Within DFT-PBE, the (11-20) surface of YNaOS (P3m1) (8.5 Å film) (remark: doubtful: it includes the strain energy of another functional's geometry) is found to have a surface formation energy of 0.40 J/m2.

Within EAM (force field), the fcc cobalt metal (111) surface (16.2 Å film) is found to have a surface formation energy of 2.33 J/m2. Experiment gives Co (Fm-3m) a mean surface energy of 1.95 J/m² (solid-vapour, near melting point).

The (0001) face of sapphire (aluminum(III) oxide) (8.7 Å film) was studied in rigid-ion Morse (force field), where its surface formation energy equals 2.74 J/m2. Measurements on Al2O3 (R-3c) find a mean surface energy of 1 J/m² (from equilibrium with liquid nickel, sessile drop).

Within PET-MAD-S 1.6 (machine-learned potential), the NbRu2Al (110) surface (P4/mmm) (6.6 Å film) is found to have a surface formation energy of 2.58 J/m2.

the TiP-type hafnium monophosphide (11-20) surface (9.1 Å film) was studied in DFT-r2SCAN, where its surface formation energy equals 1.85 J/m2.

the ordered Cs0.5K0.5F (110) surface (P4/mmm) (8.6 Å film) was studied in r²SCAN+D3(BJ) (remark: doubtful: it includes the strain energy of another functional's geometry), where its surface formation energy equals 0.19 J/m2.

the CoPtPdNi (110) surface (P4mm) (3.8 Å film) was studied in DFT-PBE (remark: doubtful: it includes the strain energy of another functional's geometry), where its surface formation energy equals 2.13 J/m2.

Within SevenNet-0 (machine-learned potential), the ordered Cd0.5Hg0.5S (11-20) surface (P3m1) (6.3 Å film) is found to have a surface formation energy of 0.23 J/m2.

The (001) face of TiN (titanium(III) nitride) (10.6 Å film) was studied in DFT-PBE, where its surface formation energy equals 1.26 J/m2.

Within DFT-PBE, the (11-20) surface of 2H-LiNbS2 (P63/mmc) (8.3 Å film) (remark: doubtful: it includes the strain energy of another functional's geometry) is found to have a surface formation energy of 1.52 J/m2.

Within PW91, the (100) surface of Ag3Sn (Pmmn) (9.6 Å film) is found to have a surface formation energy of 0.69 J/m2.

the PtCuO2 (110) surface (Pmna) (8.2 Å film) was studied in DFT-PBE (remark: doubtful: it includes the strain energy of another functional's geometry), where its surface formation energy equals 1.16 J/m2.